{"compound": "Hf2TaSSe5", "system": "neutral Hf vacancy (next to 2 S and 4 Se) in a sheet, 27-atom cell", "method": "HSE06", "remark": "doubtful", "work function [eV]": 6.14}
{"compound": "SrMgIn3", "space_group": "I-4m2", "system": "(100) surface, 7.0 Å film", "method": "HISS", "work function [eV]": 3.78}
{"compound": "LaPd5Ag2 intermetallic", "space_group": "No. 139", "system": "(100)-oriented surface, film thickness 4.2 Å", "method": "AM05", "work function [eV]": 3.79}
{"compound": "RhAsP (110)", "space_group": "No. 14", "system": "film thickness 8.0 Å", "method": "HSEsol", "work function [eV]": 4.77}
{"compound": "Zr3W3N4 (zirconium tungsten nitride)", "space_group": "No. 5", "system": "(100)-oriented surface, film thickness 3.9 Å", "method": "r2SCAN+SOC", "work function [eV]": 3.23}
{"compound": "WMo2O8 (tungsten molybdenum oxide)", "system": "isolated sheet", "method": "optPBE-vdW", "work function [eV]": 5.93}
{"compound": "Pt2ThB2C (100)", "space_group": "No. 139", "system": "film thickness 7.6 Å", "method": "r2SCAN+SOC", "work function [eV]": 4.44}
{"compound": "CoFe2Se4", "space_group": "C2/m", "system": "(010) surface, 5.2 Å film", "method": "PBEsol", "work function [eV]": 4.97}
{"compound": "ordered RuGe0.5Si0.5 (110)", "space_group": "No. 225", "system": "film thickness 8.4 Å", "method": "TM", "work function [eV]": 4.85}
{"compound": "CrMnSe4 (chromium manganese selenide)", "space_group": "No. 10", "system": "isolated sheet, 2-layer slab", "method": "HISS", "work function [eV]": 6.33}
{"compound": "Nb5Mn", "space_group": "P4/mmm", "system": "(110) surface, 9.0 Å film", "method": "HISS", "work function [eV]": 4.63}
{"compound": "Pt6Cu5Al", "space_group": "Cmmm", "system": "(010) surface, 17.6 Å film", "method": "r2SCAN+SOC", "work function [eV]": 5.11}